DFT results

Formula	Space group	Theory	Remark	ΔH$_{f}$ [eV per atom]
ordered ScAs$_{0.125}$P$_{0.375}$Sb$_{0.5}$	I4/mmm	HSE06	-	-1.30
Ga$_{4}$Co$_{4}$RhIr$_{3}$Hf$_{4}$	P$\bar{4}$3m	r²SCAN	doubtful: it includes the strain energy of another functional's geometry	-0.73
CoMgAs	Pnma	r²SCAN	-	-0.35
Pt$_{3}$Ti$_{2}$	Cmcm	PET-MAD-S 1.6 (machine-learned potential)	-	-1.00
ZnZr$_{5}$	P4/mmm	mBEEF	doubtful: it includes the strain energy of another functional's geometry	-0.08
ordered Sr$_{0.5}$Ca$_{0.5}$Cu$_{2}$Al$_{3}$	P6/mmm	vdW-DF3-opt1	doubtful: it includes the strain energy of another functional's geometry	-0.34
Ru$_{7}$Ti$_{2}$Ta$_{3}$	P$\bar{3}$m1	PBEsol	-	-0.16
Al2GeO5	Cmcm	MACE-MPA-0+D3(BJ) (machine-learned potential)	-	-2.71
B8P2As2Bi3Sb	Pm	mBEEF	doubtful: it includes the strain energy of another functional's geometry	0.37
Ag$_{3}$CuPt$_{6}$Ti$_{2}$	Cm	r2SCAN+SOC	-	-0.45
Bi$_{3}$Pd$_{8}$P	Cm	PET-MAD-S 1.6 (machine-learned potential)	doubtful: it relaxed to a cell whose proportions differ from the given one's by over 8%	-0.29
SnMgCs$_{2}$S$_{4}$	I$\bar{4}$2m	r2SCAN+rVV10	-	-1.29
Zn$_{8}$Cu$_{3}$Sr$_{3}$	Immm	HSE06	-	-0.15
VZnO$_{3}$	Cmcm	BEEF-vdW	doubtful: it includes the strain energy of another functional's geometry	-2.02
Mg$_{8}$Sb$_{3}$AsN$_{2}$	Amm2	vdW-DF3-opt2	doubtful: it includes the strain energy of another functional's geometry	-0.57
AlB$_{2}$AsPSb	Cm	revTPSS	doubtful: it includes the strain energy of another functional's geometry	0.09
AgCuAl2S4	I-42m	PET-MAD-S 1.6+D3(BJ) (machine-learned potential)	-	-0.96
AuNi$_{2}$Zr$_{2}$	P4/mbm	PBEsol	-	-0.59
HgCd$_{2}$S$_{2}$Se	Cmc2$_{1}$	PBEsol	-	-0.46
InAgLaMg	F$\bar{4}$3m	OFR2	doubtful: it includes the strain energy of another functional's geometry	-0.38
MoHfGe	Pnma	r²SCAN	-	-0.59
AlWO$_{4}$	P2$_{1}$/c	r²SCAN	-	-2.56
BiSc$_{3}$Te$_{2}$	I4/mmm	PET-OMAD-S (machine-learned potential)	-	-1.06
RhKSe$_{2}$	P$\bar{3}$m1	optB88-vdW	doubtful: it includes the strain energy of another functional's geometry	-0.78